DFT results

Task: estimate the DFT-PBE result for CsRbAgInCl6 (F-43m) (remark: doubtful).
Answer: mean clamped-ion dielectric constant 3.603 and long-wavelength index of refraction (isotropic average) 1.898

Task: estimate the DFT-PBE result for the (11-20) surface of MnBi (P63/mmc) (4.3 Å film).
Answer: electronic DOS in a window of about ±0.4 eV centered on the Fermi energy 0.708 states/eV per atom, spin polarization near EF -3.42 % and largest local spin magnetic moment μ_spin 3.451 Bohr magnetons

Q: What does DFT-PBEsol give for the neutral V_{N} defect (next to 2 Al and 2 Ga) in AlGa2N3 (Imm2) (30 atoms per supercell) (remark: doubtful)?
A: The net magnetic moment of the simulation cell (spin only) is 0.333 Bohr magnetons and the largest local spin magnetic moment μ_spin is 0.016 Bohr magnetons.

Q: What does r2SCAN+rVV10 give for the neutral V_{As} defect (6-fold site) in As3GaTi2 (P-6m2) (24 atoms per supercell)?
A: The electronic DOS in a window of about ±0.4 eV centered on the Fermi energy is 0.487 states/eV per atom.

Q: What does DFT (r2SCAN) give for In2GaAl3P3As3 (Cm)?
A: The computed minimum direct band gap is 1.800 eV.

Q: What does PET-OMat-S (machine-learned potential) give for the (001) surface of TaNb2C3 (I4/mmm) (13.4 Å film)?
A: The E_surf is 1.22 J/m2.

Task: estimate the PBE+D3(BJ) result for a freestanding sheet of monoclinic indium monoselenide (C2/m) (number of layers: 3).
Answer: mean nearest-neighbor separation 2.683 Å, geometric thickness (center to center of the outermost atoms) 12.32 Å and mean layer spacing 4.523 Å

Task: estimate the DFT (r2SCAN) result for the (110) facet of bcc niobium (film thickness 14.0 Å).
Answer: electronic DOS in a window of about ±0.2 eV centered on the Fermi energy 1.357 states/eV per atom

Task: estimate the PET-OMAD-S (machine-learned potential) result for the neutral V_{W} defect in NbSe2Te2W (P-6m2) (24-atom supercell, elemental reference states) (remark: doubtful: it includes the strain energy of another functional's geometry).
Answer: energy of formation 2.26 eV

Q: What does DFT (LDA) give for orthorhombic MgSiN2 (Pna21)?
A: The computed band-gap energy is 4.10 eV.
In experiments on it, the band gap is 5.6 eV (X-ray emission and absorption).

Q: What does DFT (LDA) give for the (010) facet of HfN2Ti (Pmmn) (film thickness 6.6 Å) (remark: doubtful: it includes the strain energy of another functional's geometry)?
A: The E_surf is 1.92 J/m2.

Task: estimate the DFT-PBEsol result for InAl3As4 (I4/mmm).
Answer: electronic DOS in a window of about ±0.4 eV centered on the Fermi energy 0.407 states/eV per atom

Q: What does DFT (r2SCAN) give for the (11-20) facet of C3TaTiW (P3m1) (film thickness 9.2 Å)?
A: The E_vac − EF is 4.04 eV.

Task: estimate the r2SCAN+rVV10 result for Hf2ZrGeSi2N8 (C2) (remark: doubtful: it includes the strain energy of another functional's geometry).
Answer: formation energy per atom -1.35 eV per atom

Task: estimate the DFT-PBEsol result for the I_{Br} defect in AgBr2Na (R-3m) (1-in-14 replacement).
Answer: substitution energy E_sub 0.39 eV

Q: What does DFT-PBE give for Mg2InSn (Cmmm) (remark: doubtful: the k-mesh, or the interpolation on it, may be too coarse)?
A: The electronic DOS in a window of about ±0.4 eV centered on the Fermi energy is 0.388 states/eV per atom.

Task: estimate the DFT (LDA) result for C5Ge3Pb2Si4Sn2 (Pm) (remark: doubtful: it includes the strain energy of another functional's geometry).
Answer: formation energy per atom 0.63 eV per atom

Q: What does TPSS give for Pb substituting for Bi in Ba4Bi3 (I-43d) (1 in 12) (remark: doubtful)?
A: The electronic DOS in a window of about ±0.4 eV centered on the Fermi energy is 0.664 states/eV per atom.

Q: What does PBE+D3(BJ) give for the (110) facet of S3SeSn2 (Imm2) (film thickness 10.5 Å)?
A: The valence band maximum below the vacuum level is 5.83 eV.

Task: estimate the PBE+D3(BJ) result for the (010) facet of As4Ca4GaLi (Cm) (film thickness 4.2 Å).
Answer: electron affinity (EA) 3.44 eV

Task: estimate the PBE+D3(BJ) result for the neutral Te_{S} defect (site 3 of 3) in Nb2S3Te (P3m1) (24 atoms per supercell).
Answer: average nearest-neighbor outward relaxation at the defect site 0.129 Å and max. displacement of host atoms 0.131 Å

Task: estimate the SevenNet-0 (machine-learned potential) result for the (11-20) facet of CNNb2 (R-3m) (film thickness 6.3 Å).
Answer: E_surf 2.05 J/m2

Q: What does RPBE give for the (100) facet of Al2Ru (I4/mmm) (film thickness 9.4 Å) (remark: doubtful: it includes the strain energy of another functional's geometry)?
A: The E_surf is 2.47 J/m2.

Q: What does DFT (r2SCAN) give for the (110) facet of Ag4O4W (I4/mmm) (film thickness 9.9 Å)?
A: The mean nearest-neighbor separation is 2.086 Å, the film thickness t from the outermost nuclear positions is 7.919 Å and the smallest interatomic separation is 1.864 Å.

Q: What does DFT-PBEsol give for the (11-20) surface of GaBAsSb (R3m) (3.8 Å film)?
A: The valence band maximum below the vacuum level is 5.18 eV.

Task: estimate the DFT (r2SCAN) result for the neutral Pb_{Br} defect in laurionite-type BrHOPb (32 atoms per supercell).
Answer: net magnetic moment of the simulation cell (spin only) 2.999 Bohr magnetons and largest local spin magnetic moment μ_spin 0.725 Bohr magnetons

Q: What does DFT-PBE give for LaSb2Y (R-3m)?
A: The electronic DOS in a window of about ±0.2 eV centered on the Fermi energy is 0.150 states/eV per atom and the average Fermi velocity is 5.682 10⁵ m/s.

Q: What does DFT-PBE give for Nb4As3P (C2)?
A: The volume per atom is 17.3 A^3/atom.

Task: estimate the DFT-PBEsol result for the neutral V_{Ge} defect (6-fold site) in Ge3N8SiSn2 (C2/m) (28-atom supercell, elemental reference states).
Answer: energy of formation 6.85 eV

Task: estimate the DFT-PBEsol result for AsFe2S2Sb (P-1).
Answer: cell parameter a 5.733 Å, length of lattice vector b 5.834 Å, unit cell dimension c 5.838 Å, volumetric mass density 6.859 g/cm³, mean nearest-neighbor separation 2.263 Å and smallest interatomic separation 2.170 Å

Task: estimate the vdW-DF-C09 result for the N_{O} defect (site 1 of 2) in Li2O6WZr (R3) (16.7% N doping).
Answer: net magnetic moment of the simulation cell (spin only) 1 Bohr magnetons and largest local spin magnetic moment μ_spin 0.685 Bohr magnetons

Q: What does DFT-PBE give for Al4TaTi (Amm2)?
A: The electronic DOS in a window of about ±0.4 eV centered on the Fermi energy is 0.441 states/eV per atom.